When a neutral native Ca interstitial in portlandite CaH2O2 (supercell size: 70 atoms, reference: pure elements) is calculated with PBEsol, the defect formation energy is 2.11 eV.

When a neutral Ag vacancy defect in AlZn5Ag2 (space group I4/mmm, #139) (supercell size: 32 atoms, reference: pure elements) is calculated with r2SCAN+SOC, the defect formation energy is 0.25 eV.

We ran r2SCAN on a neutral Pb vacancy defect (site 1 of 3) in Pb4SSe3 (space group Pmm2, #25) (supercell size: 32 atoms, reference: pure elements) (remark: doubtful: it includes the strain energy of another functional's geometry) and found that its defect formation energy is 2.58 eV.

When a neutral native Br interstitial in La2GeBr2 (space group P-3m1, #164) (supercell size: 35 atoms, reference: pure elements) is calculated with r2SCAN+D3(BJ), the defect formation energy is -0.75 eV.

We ran LDA on neutral Cu on the In site in InCu4Sb (space group F-43m, #216) (supercell size: 24 atoms, reference: pure elements) (remark: doubtful: it includes the strain energy of another functional's geometry) and found that its defect formation energy is 0.47 eV.

When neutral vanadium on the Ta site (14-fold site) in V3Ta4 (space group P6/mmm, #191) (supercell of 28 atoms, under vanadium-rich conditions) is calculated with PBEsol, the defect formation energy is 0.10 eV.

We ran rev-vdW-DF2 on a neutral Cr vacancy defect in Al7Cr (space group Fm-3m, #225) (supercell of 32 atoms, under aluminum-rich conditions) (remark: doubtful: it includes the strain energy of another functional's geometry) and found that its defect formation energy is 0.12 eV.

We ran HSE06 on a neutral S vacancy defect (next to 2 Pt and 1 S) in PdPtS4 (space group P2_1/c, #14) (supercell size: 24 atoms, reference: pure elements) (remark: doubtful: it includes the strain energy of another functional's geometry) and found that its defect formation energy is 3.10 eV.

When a neutral Cu vacancy in Pd2CuIn (space group P4/mmm) (32-atom cell, from the pure elements) is calculated with PBEsol, the defect formation energy is 1.03 eV.

We ran WC on a neutral Sb vacancy defect (site 2 of 2) in Ca8Sb5Te (space group I-4, #82) (supercell size: 28 atoms, reference: pure elements) (remark: doubtful: it includes the strain energy of another functional's geometry) and found that its defect formation energy is 2.07 eV.

When a neutral Pt vacancy defect in ZnPt2Rh (space group I4/mmm, #139) (supercell size: 32 atoms, reference: pure elements) is calculated with MACE-MPA-0 (machine-learned potential), the defect formation energy is 1.45 eV.

When a neutral Ba vacancy defect (site 3 of 3) in Ba4SeTe3 (space group Pmmm, #47) (supercell size: 32 atoms, reference: pure elements) is calculated with HSE06 (remark: doubtful: it includes the strain energy of another functional's geometry), the defect formation energy is 7.03 eV.

When neutral Se on the S site in In3Se2S (space group C2/m, #12) (supercell size: 36 atoms, reference: pure elements) is calculated with HSE06+D3(BJ) (remark: doubtful: it includes the strain energy of another functional's geometry), the defect formation energy is 0.14 eV.

We ran r2SCAN on a neutral native As interstitial in AlIn4As4Sb (space group I-4m2, #119) (supercell size: 30 atoms, reference: pure elements) and found that its defect formation energy is 2.59 eV.

When a neutral Al vacancy defect (site 1 of 2) in Al2MgSe4 (space group I-4, #82) (supercell size: 35 atoms, reference: pure elements) is calculated with MACE-MPA-0 (machine-learned potential), the defect formation energy is 4.76 eV.

We ran r2SCAN on a neutral Sr vacancy (site 2 of 3) in Ba2Sr8Mg (space group P4/mmm) (33-atom cell, from the pure elements) and found that its defect formation energy is 1.05 eV.